Simulation summary

r2SCAN gives wurtzite-type AlN with calcium substituted on 12.5% and germanium on 12.5% of the cation sites (zero stress, one Al36Ca6Ge6N48 SQS supercell, best unconstrained minimum-energy path found for switching 48 f.u.) (remark: not checked against measurements) a switching barrier of 63.3 meV per formula unit.

r²SCAN + Boltzmann transport (3- and 4-phonon and isotope scattering) predicts that zinc-blende InP (F-43m) (300 K, relaxation-time approximation) has a phonon frequency (below which 10% of the heat is carried) of 0.50 THz, a phonon frequency (below which 50% of the heat is carried) of 1.5 THz and a phonon frequency (below which 90% of the heat is carried) of 2.7 THz.

r²SCAN + defect scattering theory gives a Br substitutional in cubic tantalum (Ta) (Im-3m, No. 229) a residual resistivity in the dilute limit of 7.55 μΩ cm per at.%.

PBEsol on HSE06 geometries gives the Si vacancy complexed with a C atom occupying a Si lattice site in zinc-blende SiGe (F-43m, No. 216) (an ordered alloy, charge +1, spin 1/2, about Cs symmetry, nucleus: Si with 4 Ge at 2.40 to 2.41 Å, 6.12 Å from the atom with the most spin, mean of 2 alike) (remark: sensitive to the k-mesh; the isotropic part lacks core polarization) an isotropic ²⁹Si hyperfine coupling a of -7.40 MHz and an axial ²⁹Si hyperfine coupling b (A∥ = a + 2b) of -1.25 MHz.

r²SCAN on r²SCAN+rVV10 geometries predicts that a Cl atom (in Cl2H2MoO2; bonded to Mo; accepting 2 H bonds from O) of the adsorbed product of the step O-MoCl3(OH)* + H2O → O-MoCl2(OH)2* + HCl (earlier: MoCl5 binds at O-H and loses Cl as HCl, then H2O replaces the grafted group's Cl with OH, releasing HCl) on α-cristobalite SiO2(101) with 4.9 Q³ silanols/nm² (adsorbed at a surface density of 0.61 × 10¹⁴ per cm²) (remark: the product may have lower forms) has a Bader charge of Cl (ground state) of -0.62 e, a Bader charge of Cl (with the core hole, counting its charge) of 0.06 e and an adsorbate's gain of Bader electrons with the core hole (which overstates the charge transfer) of 0.17.

DD-PBE0 gives substitutional N at the O site in low-density amorphous InGaZnO4 (ρ = 4.75 g/cm³) (average over sites) (remark: a learned potential made the glass; not checked against measurements, and a related check on crystals missed; a single hole may be bound too weakly) an effective correlation energy U of 0.66 eV.

HSE06 gives an O vacancy with added H near the interface of amorphous HfO2 on amorphous In3GaZn2O8 (0.8 Å into the amorphous HfO2 from interface 1) (remark: one site in one model; the passivant doesn't stay bonded at the defect; the defect moves or rebonds away from this site) a net spin moment (charge state +3) of 0.00 μB, a length of the H atom's shortest bond, to O (charge state +3) of 0.979 Å and an intrinsic atomic orbital (IAO) charge of the H atom (charge state +3) of 0.40 e.

ωB97M-V//r²SCAN+rVV10 gives SiF4 adsorbed on bare rutile SnO2(110) (coverage 0.78 per nm², reacted: split into SiF3 (on O and Sn) and F (on Sn), 1 Si-F bond opened) (remark: not checked against measurements; depends on the slab's thickness; other products may be lower) a reactive adsorption energy from the gas (negative if exothermic) of -2.34 eV.

RPBE gives the Ti vacancy complexed with an Au atom occupying a Ti lattice site in rock-salt titanium nitride (Fm-3m, No. 225) (at the energy minimum of the migration path) (remark: not checked against measurements) a lowest principal value of the elastic dipole (positive if it expands the crystal) of 8.3 eV, a middle principal value of the elastic dipole (positive if it expands the crystal) of 14.4 eV and a highest principal value of the elastic dipole (positive if it expands the crystal) of 19.5 eV.

HISS predicts that Au in an interstitial position in alpha-alumina (μ_tot(q = 0) = 1 μB, μ_tot(q = -1) = 0 μB) (remark: one charge is never the lowest (negative U); one vibration describes it poorly; such barriers missed their lab check, and real ones can be far lower) has a classical capture barrier from the configuration-coordinate curves (electron capture at charge 0) of 1.20 eV and a Marcus capture barrier (electron capture at charge 0) of 0.33 eV.

PBEsol + non-self-consistent spin-orbit coupling on rescaled r²SCAN geometries gives a self-supporting film (orientation (110), thickness 2.33 nm) of cubic IrAl (Pm-3m, No. 221) (11 ML thick) a density of states at the Fermi level of 0.229 states/(eV atom).

CCSD(T)//ωB97X-D3(BJ) gives the gas-phase dissociative electron attachment e⁻ + iPrOH → iPr + OH⁻ (parent molecule: isopropanol) (remark: not checked against measurements) a thermochemical threshold energy at 0 K of 2.24 eV.